First-principles data

* MgOs2O6 (C2/m): r2SCAN ρ 8.51 g/cc, energy above the convex hull of competing phases 50 meV atom⁻¹, atomization energy per atom 5.42 eV per atom